Crystal  Space group  Method  Computed band gap [eV]
TiSiO4  P-421m  GW (G0W0 from PBE)  3.35